First-principles data

We ran one-shot HSE06 on r2SCAN+rVV10 orbitals and geometries on a free-standing (101) slab of tetragonal (P42/nmc) HfO2 with 5 cation layers (indexed on a 3.6 × 3.6 × 5.2 Å cell, with 4 × (O replaced by 2 F) on each face per 45 Å² cell) (remark: not checked against measurements; it may have no barrier to the lower form; only metastable) and found that its energy relative to the bulk monoclinic (P21/c) phase and free HF and H2O at 0 K is -85.1 meV per cation.